Simulation summary

- Pb6 S2 Se3 (C2/m): r²SCAN volume 29.5 Å³ per atom
- Sc2Au2CdCu (I4/mmm): GGA-PBEsol volume 17.6 Å³ per atom
- Al4 Hf1 V2 (I4/mmm): r²SCAN formation energy -0.40 eV per atom
- W2CuGa (Pmmm): DFT-LDA (remark: doubtful) mean Fermi velocity 5.292 10⁵ m/s